Simulation summary

| crystal | symmetry | system | functional | remark | result |
|---|---|---|---|---|---|
| Si-terminated C54 TiSi2(111) slab with C substituted at one Si site 4.4 Å below the surface | - | axis convention a < b < c, C relaxes away from the substitutional site | rev-vdW-DF2 | the clean surface is partly reconstructed | h_C above the clean-surface top atomic plane -5.94 Å; Δr(C) relative to the lattice site 1.57 Å; distance between C and the closest Si atom 1.95 Å; distance between C and the closest Ti atom 2.39 Å; net charge on carbon (Bader partitioning) -2.21 e; maximum atomic displacement d_max in the host 0.33 Å |
| gaseous CuO2 | - | name: copper dioxide | ωB97M-V//ωB97X-D3(BJ) | a ground state's spin is unsure | spin multiplicity of the ground state 4 |
| monoclinic Hf0.5Zr0.5O2, space group P21/c, doped with bismuth (12.5% of cation sites) and containing 3.12% compensating oxygen vacancies | - | zero stress, one Hf14Zr14Bi4O62 special quasirandom structure (SQS) | r2SCAN+rVV10 | - | mean Bader charge on Bi atoms 1.97 e; mean Bader charge on Hf atoms 2.72 e; mean Bader charge on Zr atoms 2.68 e; mean Bader charge on O atoms -1.35 e |
| monoclinic (P21/c) Hf0.5Zr0.5O2 with Y on 12.5% and Ti on 6.25% of cation sites and compensating vacancies on 3.12% of O sites | - | zero stress, one Hf13Zr13Y4Ti2O62 special quasirandom structure (SQS) | r2SCAN+rVV10 | - | ε_r^S (static, mean) 19.3; lowest principal low-frequency permittivity at constant strain, electronic plus ionic 15.5; middle eigenvalue of the static dielectric tensor at fixed strain 19.9; ε_max^S (static, largest principal value) 22.4 |
| gaseous SnMe3(NCO) | - | name: (isocyanato)trimethyltin | binary-encounter-Bethe (BEB) theory on Hartree-Fock orbitals with an ωB97M-V threshold | not checked against measurements | σ_max (total electron-impact ionization) 16.1 Å²; electron energy at the ionization cross section maximum 77 eV |
| dissociation of Al(CH3CH(CH2)CH3)Cl2* into Al(CH3CH(CH2)CH3)Cl* and Cl* on Al-terminated RuAl(100) | - | - | RPBE//rev-vdW-DF2 | - | reaction barrier measured from the adsorbed reactant 0.37 eV; transition-state energy relative to the gas-phase reactant -0.83 eV |
| Y–Pb pair (neutral atoms, isolated) | - | lowest state found, impact parameter b = 0, vs. E_cm | scalar-relativistic PBE0 | not checked against measurements | apsis of the collision at 300 eV 0.990 Å; apsis of the collision at 1000 eV 0.737 Å; apsis of the collision at 3000 eV 0.535 Å |
| crystalline Si(001) with a nitrided SiO2 overlayer | - | O atom (bonded to 2 Si at 1.62 to 1.65 Å with an angle of 153°; 3.1 Å from the defect's centre; 0.9 Å into the amorphous SiO2 from the interface) at an N dangling bond (backed by two Si) with S in place of the N (charge 0; 2.1 Å into the amorphous SiO2 from the interface) in a stack | r2SCAN ΔSCF on HSE06 geometries | atoms' shifts narrowly missed their lab check; one small model of the interface | O 1s core-level shift relative to the same atom in the defect-free structure 0.13 eV |
| bare Mo(110) versus amorphous SiO2 with 4.1 OH per nm² | - | initial uptake of HfCl4 after the inhibitor butylphosphonic acid (100 Pa; a full layer wherever it stays), precursor at 10 Pa | transition-state theory on rev-vdW-DF2//r2SCAN+rVV10 (no better than guessing on published processes) | this method missed its lab check on sticking probabilities; first steps on ideal surfaces, not a film's selectivity; one patch of a glass that a learned potential made; the slab has a lower form; this approach missed its lab check on selectivity; uptake on Mo(110) is rough; uptake on SiO2 may be too high | log10 of the uptake rate ratio of Mo(110) to SiO2 at 150 °C -18.9; log10 of the uptake rate ratio of Mo(110) to SiO2 at 250 °C -16.2 |
| amorphous In-Ga-Zn oxide (In:Ga:Zn = 1:3:2) | - | Ga atom (neighbours O at 1.89, 1.90, 1.98 and 2.08 Å; H at 1.83 Å; nearest metal Zn at 2.87 Å; 1.76 Å from the defect) at an O vacancy holding one H (charge -1; as H on metal; the missing O was bonded to 2 In and 1 Ga; nearest metals Ga at 1.8 Å, In at 1.8 Å, In at 2.0 Å, Ga at 3.2 Å and Ga at 3.2 Å) | r2SCAN | not checked against measurements; a learned potential made the glass; it may ionize in a larger cell; metals trap two of the electrons, and in HSE06 such forms are almost never as stable as charge +1; without the cell's charged background, about 0.2 eV higher per unit of positive charge; with the core hole its sign may differ | initial-state gallium 1s core-electron binding energy minus its mean value in the film without defects 0.50 eV; Ga 1s binding energy shift without final-state effects, relative to the same atom in the absence of the defect 0.29 eV |
| zinc-blende AlP | F-43m | interstitial Cr, with the pure elements as reservoirs | rev-vdW-DF2 with HSE06 band edges | a lower state may be missing; not checked against measurements | formation energy with the Fermi level at midgap 1.74 eV; lowest-formation-energy charge state at midgap 1 e |
| Al in place of one Rh atom in the top plane of the Rh(100) surface | - | - | r2SCAN+rVV10 on rescaled rev-vdW-DF2 geometries | the same calculation in rev-vdW-DF2 missed its lab check on pure metals | energy to replace one rhodium atom with aluminum using the elemental solids as reservoirs -2.08 eV; energy of the impurity at this site relative to the same kind of site 3.7 Å deep (negative means more stable here) -0.34 eV |
| second transition state in the aqueous oxidation of the Ge-H bond of Ge(SiH3)F2-H (a cluster model of SiGe) by HO2⁻ | - | 3 further explicit waters, etchant at 1 mol/L, multistep oxidation; at this point: H-O forms, Ge-H breaks and O-O breaks | B3LYP-D4/C-PCM | - | Ge-H bond distance (bond to the leaving group) 1.673 Å; modulus of the imaginary frequency ω_i 858 cm-1 |
| the gas-phase reaction Co(MeCp)(chd) → Co(MeCp) + chd | - | chd: 1,3-cyclohexadiene | a collision-limit estimate on r2SCAN-D4//PBE0-D3(BJ) | not checked against measurements | log10 of the upper-bound first-order rate constant (s⁻¹) in the high-pressure limit at 200 °C -14.6; log10 of the upper-bound first-order rate constant (s⁻¹) in the high-pressure limit at 300 °C -8.4; log10 of the upper-bound first-order rate constant (s⁻¹) in the high-pressure limit at 400 °C -4.1 |
| Si(001)-(2×1), bare except at the reaction site | - | reaction AsH2* → AsH* + H* (decomposition of an adsorbed fragment; the group's H moves to a surface Si atom that is two bonds from its site, and its As atom bonds to a surface Si atom that is two bonds from its site) at the two atoms of one dimer (Si-AsH2 and Si-H), 2.36 nm² supercell | HSE06-D3(BJ)//r2SCAN+rVV10 | not checked against measurements; a bare dimer is flat rather than buckled in some state; its electronic state is in doubt | reaction energy (negative = exothermic) -0.58 eV |
| the reaction Al(C2H5)2I* → Al(C2H5)I* + C2H5* on Al-terminated Al3Ta(110) | - | - | r2SCAN+rVV10//rev-vdW-DF2 | this method puts whole depositions too far uphill | reaction energy with each species adsorbed separately 0.32 eV |